DFT results

* BaPbTi2O6 in Pmm2, +3% shear strain between [001] and [010]: DFT-PBEsol (remark: doubtful) directional harmonic mean hole mass ⟨1/m_h*⟩⁻¹ 0.888 m_0
* Sc2CrFeO6 in R3: rev-vdW-DF2+U directional harmonic mean hole mass ⟨1/m_h*⟩⁻¹ 2.987 m_0, maximum local spin moment 4.273 Bohr magnetons
* Al₄As₃Sb in Cm, No. 8: DFT-PBE directional harmonic mean hole mass ⟨1/m_h*⟩⁻¹ 0.259 m_0
* FeAsS in P2₁/c, No. 14: optB88-vdW (remark: doubtful) directional harmonic mean hole mass ⟨1/m_h*⟩⁻¹ 1.403 m_0
* NaLaSn2O6 in Pmm2: PBE+D3(BJ) (remark: doubtful) directional harmonic mean hole mass ⟨1/m_h*⟩⁻¹ 2.323 m_0
* rhombohedral perovskite CsGeBr₃: PBE+D3 directional harmonic mean hole mass ⟨1/m_h*⟩⁻¹ 0.125 m_0
* Ag₃Cu₃N₂ in P4̄m2, No. 115, +0.75% axial strain in the [110] direction: DFT-PBE directional harmonic mean hole mass ⟨1/m_h*⟩⁻¹ 0.271 m_0, strain-induced change in total energy 0.123 meV/atom, uniaxial stress σ (positive in tension) 0.341 GPa
* In4GaP4As in Cm, +2% biaxial strain in the (001) plane, other dimensions held: DFT-PBE (remark: doubtful: the gap is so narrow that the bands may be inverted) directional harmonic mean hole mass ⟨1/m_h*⟩⁻¹ 0.073 m_0
* Mg₇ZnSe₆Te₂ in Amm2, No. 38: DFT (LDA) (remark: doubtful) directional harmonic mean hole mass ⟨1/m_h*⟩⁻¹ 0.668 m_0
* PbMgSeTe in R3m, No. 160: DFT (r2SCAN) directional harmonic mean hole mass ⟨1/m_h*⟩⁻¹ 0.297 m_0
* natrotantite (Na₂Ta₄O₁₁): DFT-PBEsol directional harmonic mean hole mass ⟨1/m_h*⟩⁻¹ 1.442 m_0
* Li4ScNbN4 in P2/m: DFT-PBEsol directional harmonic mean hole mass ⟨1/m_h*⟩⁻¹ 0.479 m_0
* LiAsO₂ in P4mm, No. 99: DFT (LDA) (remark: doubtful) directional harmonic mean hole mass ⟨1/m_h*⟩⁻¹ 0.913 m_0
* Ta₂O₅ in Cmmm, No. 65, (100) plane strained biaxially by +1%, remaining dimensions unchanged: DFT-PBE directional harmonic mean hole mass ⟨1/m_h*⟩⁻¹ 2.291 m_0, strain-induced change in total energy 4.538 meV/atom, average in-plane stress (σ_xx + σ_yy)/2 (tensile > 0) 5.333 GPa
* In₄SeS₃ in P3m1, No. 156: DFT (LDA) directional harmonic mean hole mass ⟨1/m_h*⟩⁻¹ 0.155 m_0
* GaAl₄As₅ in Cm, No. 8, -2% axial strain in the [001] direction: mBJ directional harmonic mean hole mass ⟨1/m_h*⟩⁻¹ 0.300 m_0